As dangling bond (backed by two Ga and one As) with added F near the interface of Al2O3 on As-terminated GaAs(001), GaAs side of interface 2 with Al₂O₃ (lower GaAs(001) face, As-terminated), distance 1.2 Å by HISS (remark: one site in one model; shallow levels aren't counted; a lower structure may be missing; the passivant doesn't stay bonded at the defect; the defect moves or rebonds away from this site; its depth differs with its charge) → q(EF = E_VBM), GaAs 0.00 e, stable charge state at the CBM of GaAs -2 e
single arsenic vacancy near the interface of fully strained Al₀.₂₅Ga₀.₇₅As on (001)-oriented GaAs, 9.2 Å into the GaAs from interface 1, site bonded to 4 Ga by DFT-r2SCAN (remark: one site in one model; shallow levels aren't counted; the defect moves or rebonds away from this site) → q(EF = E_VBM), GaAs 1 e, stable charge state at the CBM of GaAs -3 e